PET-OMAD-S (machine-learned potential) gives monoclinic Ag6STeI2 (space group #5) (-2.25% [001] uniaxial strain, lateral dimensions fixed) a total energy per atom referenced to zero strain of 2.572 meV/atom and a σ (uniaxial, tension positive) of -1.507 GPa. r2SCAN+D3(BJ) predicts that wurtzite AlN (space group P63mc) (+1.5% biaxial strain in the (0001) plane, other dimensions held) has a total energy per atom referenced to zero strain of 7.733 meV/atom and an average in-plane stress (tensile positive) of 7.787 GPa. MACE-MPA-0 (machine-learned potential) gives monoclinic MnCoNi6 (space group #12) (biaxially strained by +0.5% in the (001) plane) a total energy per atom referenced to zero strain of 0.535 meV/atom and an average in-plane stress (tensile positive) of 1.517 GPa. GGA-PBE gives monoclinic LaY5O9 (space group #8) (biaxially strained by -0.8% in the (001) plane) a total energy per atom referenced to zero strain of 1.599 meV/atom and an average in-plane stress (tensile positive) of -2.097 GPa. Stillinger-Weber (force field) gives a 2D form of tungsten telluride (isotropic in-plane strain of +0.75%) a total energy per atom referenced to zero strain of 1.321 meV/atom and a mean in-plane 2D stress (positive = tensile) of 0.754 N/m. PET-OMat-S (machine-learned potential) predicts that tetragonal ScIrSi3 (space group #107) (+4.5% [110] uniaxial strain, lateral dimensions fixed) has a total energy per atom referenced to zero strain of 15.75 meV/atom and a σ (uniaxial, tension positive) of 6.546 GPa. GGA-PBE gives hexagonal LaFe3Si2 (space group #191) (+2.4% equibiaxial strain in (0001), other strain components zero) (remark: doubtful) a total energy per atom referenced to zero strain of 13.79 meV/atom. SevenNet-l3i5 (machine-learned potential) predicts that trigonal Mg4SeTe3 (space group #156) (biaxially strained by +0.5% in the (0001) plane) has a total energy per atom referenced to zero strain of 0.312 meV/atom and an average in-plane stress (tensile positive) of 0.305 GPa. optB88-vdW gives monoclinic Sn4S2SeTe (space group #12) (biaxially strained by -0.5% in the (100) plane) a total energy per atom referenced to zero strain of 0.316 meV/atom and an average in-plane stress (tensile positive) of -0.356 GPa. PET-MAD-S 1.6 (machine-learned potential) predicts that hexagonal dinickel germanide (space group #194) (biaxially strained by +1% in the (0001) plane) has a total energy per atom referenced to zero strain of 3.050 meV/atom and an average in-plane stress (tensile positive) of 4.187 GPa. GGA-PBEsol gives tetragonal InAlP2 (space group #115) (biaxially strained by +1% in the (001) plane) a total energy per atom referenced to zero strain of 1.440 meV/atom and an average in-plane stress (tensile positive) of 1.016 GPa. PET-OMat-S+D3(BJ) (machine-learned potential) predicts that tetragonal potassium hydrogen fluoride (space group #140) (+1.5% [100] uniaxial strain, lateral dimensions fixed) has a total energy per atom referenced to zero strain of 0.515 meV/atom and a σ (uniaxial, tension positive) of 0.777 GPa. CHGNet 0.3.0 (machine-learned potential) predicts that thortveitite-type magnesium diarsenate (+1.6% [100] uniaxial strain, lateral dimensions fixed) has a total energy per atom referenced to zero strain of 0.959 meV/atom and a σ (uniaxial, tension positive) of 1.494 GPa. GGA-PBE gives rhombohedral In3GaO6 (space group #146) (biaxially strained by -3% in the (0001) plane) (remark: doubtful) a total energy per atom referenced to zero strain of 24.01 meV/atom. revPBE gives trigonal InAlN2 (space group #156) (+1% equibiaxial strain in (0001), other strain components zero) a total energy per atom referenced to zero strain of 2.621 meV/atom and an average in-plane stress (tensile positive) of 2.989 GPa. MACE-MPA-0 (machine-learned potential) gives YGa2 (space group P6/mmm) (-3% uniaxial strain along [0001]) a total energy per atom referenced to zero strain of 2.947 meV/atom and a σ (uniaxial, tension positive) of -1.334 GPa.